Simulation summary

BaO12PbSn4Sr2 in No. 139 was studied in r2SCAN meta-GGA, where its formation energy equals -2.3 eV per atom. A neutral O vacancy (site 4 of 4) in HAl5O8 in P63mc (28-atom cell) was studied in r2SCAN meta-GGA, where its mean radial shift ⟨Δr⟩ of the defect's first neighbours (negative if inward) equals -0.058 Å and its max. displacement of host atoms equals 0.183 Å. Au4Zn3Cd in R-3m was studied in PET-MAD-S 1.6 (machine-learned potential), where its formation energy equals -0.1 eV per atom. The (010) surface of Zn3S2Se in Imm2 (11.6 Å film) was studied in PBEsol+U, where its VBM depth below vacuum equals 6.0 eV. When undoped BaSnO3 (cubic perovskite, Pm-3m) is measured, the band gap is 3.0 eV (indirect, approximate). Within MS2, a neutral Sn vacancy in cubic BaSnO3 in Pm-3m (40-atom cell) (remark: doubtful: the moment doesn't fit the electron count, so bands are partly filled on this k-mesh) is found to have a calculated widest gap in the density of states around E_F of 2.314 eV and a calculated electronic gap between occupied and empty levels of 0.000 eV. Within GGA-PBEsol, a nitrogen atom occupying an oxygen lattice site (3-fold site) in Al2As2O7Rb2 in No. 44 (7.14% N doping) is found to have a calculated widest gap in the density of states around E_F of 2.612 eV and a calculated electronic gap between occupied and empty levels of 0.687 eV. The (11-20) surface of CdHgSSe in R3m (6.5 Å film) was studied in GGA-PBE, where its electron affinity equals 4.5 eV. In experiments on bulk SnS2 (CdI2 type, P-3m1), the smallest direct gap is 2.88 eV (single crystal, forbidden direct transitions, optical absorption). The (1 1 0) surface plane of stannic sulfide in No. 122 (6.1 Å slab) was studied in HSE06@PBE, where its calculated lowest direct bandgap equals 2.062 eV. The (11-20) surface of In4AlAs2Sb3 in R3m (9.0 Å film) was studied in r2SCAN meta-GGA, where its electron affinity equals 3.8 eV. A free-standing 2D crystal of Bi6S11Sb2Se was studied in r2SCAN meta-GGA (remark: doubtful: the k-points may have missed a band edge, or a crossing of bands), where its VBM depth below vacuum equals 6.3 eV. Within GGA-PBEsol, the (1 1 1) surface plane of Co3Mo in No. 221 (8.2 Å slab) is found to have a surface energy σ of 2.9 J/m². Within PBEsol+D3, a chlorine atom occupying a tellurium lattice site (site 4 of 4) in a sheet of Ga3SeTe2 (sublattice concentration 1/12) (remark: doubtful: the k-mesh, or the interpolation on it, may be too coarse) is found to have a workfunction of 3.7 eV. A free-standing 2D crystal of SSe3W2 in No. 12 (1-layer-thick film) was studied in GLLB-SC, where its calculated E_gap equals 2.2 eV. Within GGA-PBE, Ge4S2SeTe in No. 8 (remark: doubtful: the gap is so narrow that the bands may be inverted) is found to have an electron effective mass m* of 0.11 m0. AlBN2 in No. 187 was studied in rVV10, where its mean atomic volume equals 12 Å3/atom. Within r2SCAN meta-GGA, a neutral vacant oxygen site (next to 1 Mg and 1 Nb) in barium magnesium niobium oxide in No. 164 (supercell of 30 atoms) (remark: doubtful: the moment doesn't fit the electron count, so bands are partly filled on this k-mesh) is found to have a total magnetic moment per cell of 1.489 μB and a largest on-site spin moment of 0.464 μB.